DFT results

compound & system & method & remark & result \\
\hline
gaseous AsH(OH) & name: hydrido(hydroxo)arsenic & ωB97X-D3(BJ) & - & As-H distance (center to ligand) 1.522 Å; As-O distance 1.792 Å; H-As-O angle 92 degrees \\
gaseous AsH2(SiMe3) & name: (trimethylsilyl)arsine & ωB97X-D3(BJ) & - & As-H distance (center to ligand) 1.520 Å; As-Si distance 2.353 Å; H-As-H angle 93 degrees; H-As-Si angle 93 degrees \\
gaseous AsH2(OH)⁻ & doublet, anion of: hydroxyarsine & ωB97X-D3(BJ) & more diffuse functions might bind the anion more; the ion is at best metastable & As-H distance (center to ligand) 1.522 Å; As-O distance 2.123 Å; H-As-H angle 94 degrees; smallest H-As-O angle 85 degrees; largest H-As-O angle 89 degrees \\
gaseous AsH2Br & name: bromoarsine & ωB97X-D3(BJ) & - & As-H distance (center to ligand) 1.518 Å; As-Br distance 2.333 Å; Br-As-H angle 95 degrees; H-As-H angle 92 degrees \\
gaseous AsH2(NCO)⁺ & doublet, cation of: (isocyanato)arsine & ωB97X-D3(BJ) & - & As-H distance (center to ligand) 1.506 Å; As-N distance 1.746 Å; H-As-H angle 110 degrees; smallest H-As-N angle 104 degrees; largest H-As-N angle 109 degrees \\
gaseous AsHI⁻ & singlet, anion of: hydridoiodoarsenic & ωB97X-D3(BJ) & - & As-H distance 1.529 Å; As-I distance 2.613 Å; H-As-I angle 92 degrees \\
gaseous AsH2(tBu)⁺ & doublet, cation of: (tert-butyl)arsine & ωB97X-D3(BJ) & - & As-H distance (center to ligand) 1.504 Å; As-C distance (center to ligand) 1.974 Å; C-As-H angle 112 degrees; H-As-H angle 105 degrees \\